First-principles data

formula; symmetry; case; measured; functional; remark; result
CoIn₂O₄; Fd3̄m; -; -; r²SCAN+U; -; K0 157 GPa
(100) Y₂SeS₂ surface; Pnma; -; -; r2SCAN meta-GGA; -; surface formation energy 0.57 J m⁻²
Li₂RuO₃; P2₁/m; -; -; r2SCAN meta-GGA; the magnetic order is undecided; "maximum magnetic moment on an individual atom 0.58 Bohr magnetons; volume magnetization μ0M 0.22 T; magnitude of the spin polarization at the Fermi level 100 %; energy of the lowest non-ferromagnetic order relative to the ferromagnetic state -1 meV per magnetic atom"
ZnTi₄N₃; P6₃/mmc; -; -; r2SCAN meta-GGA; -; formation energy from the elements -1.55 eV per atom
La3SnSi; Cmmm; (110) surface; -; r2SCAN meta-GGA; -; work function Φ 2.88 eV
Mn2GaC MAX phase; P63/mmc; -; density 6.96 g/cm³ (theoretical density from lattice parameters); r2SCAN meta-GGA; -; "volumetric mass density 7.05 g cm⁻³; energy above the convex hull of competing phases -15 meV atom⁻¹; E_coh per atom 4.40 eV per atom; electronic DOS g(EF) 0.39 per eV per atom"
TiAl3-type TaGa₃; -; -; -; r2SCAN meta-GGA; -; formation energy from the elements -0.20 eV per atom
KCu2Sb2; C2/m; -; -; r2SCAN meta-GGA; -; "modulus of rigidity (G) 28.4 GPa; Young's modulus 70 GPa"